First-principles data

Crystal  Space group  Case  Theory  Remark  Result
Ga2Cu2S5  P-3m1  on the lattice of Mn2Ga2S5  rVV10  without LO-TO splitting  maximum zone-center phonon frequency (no LO-TO splitting) 377 1/cm
ScTiNi4  F-43m  -  PET-OMat-S (machine-learned potential)  -  lowest optical phonon frequency at Γ (imaginary shown as negative) 78.49 1/cm
ordered Rb0.5K0.5O  C2/c  +2.25% uniaxial strain along [001], other dimensions held  PBEsol  -  lowest optical phonon frequency at Γ (imaginary shown as negative) 63.21 1/cm
PbSnMg2PAs3  P1  -  HSE06  -  average electron effective mass 0.09 m₀
In3Sc6CdMg2  C2/m  +2.4% biaxial strain in the (100) plane  r2SCAN  -  lowest optical phonon frequency at Γ (imaginary shown as negative) 42.76 1/cm
PtTa  P4/nmm  -  optB88-vdW  -  lowest optical phonon frequency at Γ (imaginary shown as negative) 105.9 1/cm
SnCo3Fe2  P-3m1  -  PBEsol  -  lowest optical phonon frequency at Γ (imaginary shown as negative) 131.2 1/cm
HfSiGe2O8  C2/m  -  AM05  -  average electron effective mass 0.34 m₀
In3Ga2AsSb4  R3m  -  r2SCAN  -  V/N 31.3 A^3/atom
Cs2RbP  Fm-3m  -  HSE06  -  computed band gap 1.07 eV
half-Heusler CoTiAs  -  at 16 GPa  HSE06  -  computed direct gap Eg,dir 2.935 eV
ZnHg2Cd2S5  I-4m2  -1.5% biaxial strain in the (001) plane, other dimensions held  r2SCAN  -  lowest optical phonon frequency at Γ (imaginary shown as negative) 20.93 1/cm
K5H4I  Immm  -  PBEsol+D3  without LO-TO splitting  maximum zone-center phonon frequency (no LO-TO splitting) 709 1/cm
Ga2CuAgSeSTe2  P1  -  optB88-vdW+U  doubtful: it includes the strain energy of another functional's geometry  alloy formation enthalpy from the C2 parent compounds AgCuGa2Se2Te2 and AgCuGa2S2Te2 -1.007 meV per atom
Al2WO6  P-31m  at 10 GPa  PET-MAD-S 1.6 (machine-learned potential)  -  mean κ_lat (T = 300 K) 31.30 W/m-K; basal-plane (⊥ c) lattice thermal conductivity at room temperature 30.04 W/m-K; lattice contribution to the c-axis thermal conductivity at room temperature 33.84 W/m-K; Tr(κL)/3 at room temperature with zero isotopic mass variance 31.72 W/m-K
MgTiIrZn  F-43m  -  optPBE-vdW  without LO-TO splitting  maximum zone-center phonon frequency (no LO-TO splitting) 300 1/cm
In3MgBa2  Cm  -  HSE06  -  density of states within about 0.2 eV of the Fermi energy 0.414 states/eV per atom
Pb2Cs2I4ClBr  Amm2  -  PBEsol  -  average electron effective mass 0.18 m₀
TiMgK2Te4  I-42m  -  SCAN  -  computed direct gap Eg,dir 1.452 eV
PdPtFe2  P4/mmm  +1.6% biaxial strain in the (001) plane  r2SCAN  -  V/N 14.0 A^3/atom
LuNaS2  R-3m  -  r2SCAN  -  mean electronic dielectric constant ε∞ 4.834; n_avg (long-wavelength limit, mean over directions) 2.199; Δn (ne − no) -0.281
Ti4CSb2P  P-3m1  -  HSE06  -  formation enthalpy -0.83 eV/atom
Ru3Nb2Ti  P4/mmm  -  HSE06  -  density of states within about 0.2 eV of the Fermi energy 0.726 states/eV per atom
ordered Mg0.5Hg0.5O  R-3m  -  MACE-MPA-0 (machine-learned potential)  -  formation enthalpy -1.64 eV/atom
ordered MoS1.5Se0.5  Pm  -  GFN1-xTB (tight binding)  doubtful: it relaxed to a cell whose proportions differ from the given one's by over 8%  V/N 18.2 A^3/atom
V2Hf2C3N  Pmmm  -  r2SCAN  -  V/N 10.8 A^3/atom
Al3CoRu2Ti3  P-62m  -  r2SCAN  -  V/N 14.5 A^3/atom
BiLi2NaBr6  R-3  +0.75% biaxial strain in the (0001) plane  r2SCAN  -  lowest optical phonon frequency at Γ (imaginary shown as negative) 44.65 1/cm; mean electronic dielectric constant ε∞ 3.514; n_avg (long-wavelength limit, mean over directions) 1.875; Δn (ne − no) -0.173
AlMo  P4/mmm  -  PBEsol  -  V/N 15.0 A^3/atom
Sr2SiAl7  P-4m2  -  PBEsol  -  bulk modulus B0 58 GPa
Fr2KYCl6  Fm-3m  -  LDA+SOC  -  polycrystalline shear modulus in the Voigt-Reuss-Hill approximation 9.76 GPa; Hill Young's modulus EH 25.81 GPa; C11 58.15 GPa; C12 7.34 GPa; C44 4.47 GPa
Ga2AuLa3  P4/mmm  -  PET-OMat-S (machine-learned potential)  without LO-TO splitting  maximum zone-center phonon frequency (no LO-TO splitting) 129 1/cm